rhombohedral AlIn6Sb7 in R3
functional: HISS
calculated electronic band gap: 1.00 eV

PdCu in P4/mmm, on the lattice of AuCu
functional: LDA
D(E) averaged from about 0.2 eV below to about 0.2 eV above EF: 0.699 states/eV per atom
average electron speed at the Fermi level: 4.568 10⁵ m/s